DFT results

According to HSE06 (relaxed in HSE06), V_O in a-In-Ga-Zn-O (In:Ga:Zn = 2:1:3) (N = 162 atoms, sample 2) (remark: a learned potential made the glass; not checked against measurements; the highest saddle's energy is only estimated; corrected for the glass's own relaxation) has a long-range migration barrier from the deepest site (charge +2) of 0.91 eV.
According to HSE06 on r2SCAN+rVV10 geometries, a free-standing (11-20) film of 3 cation layers cut from hexagonal (P-3m1) La2O3 (pristine surface, indexed using lattice parameters 3.9, 3.9 and 6.1 Å) (remark: not checked against measurements; the k-mesh can miss a band edge) has an electron affinity (from the bulk band edge, mean of both faces) of -0.29 eV.
At the rev-vdW-DF2 level, solid Zr(C9H16NO2)2(NEt2)2 (C9H16NO2 has SMILES COCCCN=C(C)C=C(C)[O-]) (molecular crystal, space group C2/c, Z = 2 in the primitive cell) shows a mean Zr-O bond length of 2.092 Å, a mean Zr-N bond length of 2.246 Å, a shortest intermolecular H-H contact of 2.19 Å, a shortest intermolecular C-H contact of 2.76 Å and a shortest intermolecular O-H contact of 2.67 Å.
At the r2SCAN-D4//ωB97X-D3(BJ) level, the product-complex minimum on the gas-phase potential energy surface for MoOF₄ + Si(NH₂)₃ → MoF₄ + Si(O)(NH₂)₃ (doublet; second reactant: a molecular model of a K centre, which is a threefold Si with an unpaired electron; surface modeled: silicon nitride) (remark: not checked against measurements) shows an enthalpy at 298 K relative to the separated reactants of -297.2 kJ/mol.
According to scalar-relativistic r2SCAN, a neutral Se atom interacting with a neutral Sr atom in vacuum (positive sign corresponds to δ+ on Sr, lowest electronic state obtained) has a dipole moment (2.2 Å apart) of 8.48 D and a dipole moment (2.4 Å apart) of 9.93 D.
At the DFT-PBEsol level, a single Mo adatom on Cu(100) with Ru in a quarter of its top layer (remark: not checked against measurements; the adatom is metastable, as it's lower once it enters or rearranges the surface; it may sink or react before it hops; the added element's arrangement is assumed) shows a hopping diffusion barrier in the easiest direction of 1.041 eV and a barrier for exchange with a surface atom of 0.340 eV.
At the r2SCAN+rVV10 level, the reaction Si-H + CH3OH → Si-OCH3 + H2 of one molecule with one Si-H bond in a-SiN:H ([H] = 20 at.%, cell composition Si₄₄N₆₂H₂₆) (at one 1.48 Å bond picked as typical, with the attacked Si bonded to 1 H and 3 N, and the leaving H to 1 Si, in the product) (remark: the glass is a bond-switching model) shows a distance from the attacked Si to the molecule's O of 1.66 Å.
At the ωB97X-D3(BJ) level, gaseous InH3(NHMe2)⁺ (doublet, in loosely held pieces, cation of: (dimethylamine)trihydridoindium) shows a shortest In-H distance of 1.742 Å and a In-N distance of 4.383 Å.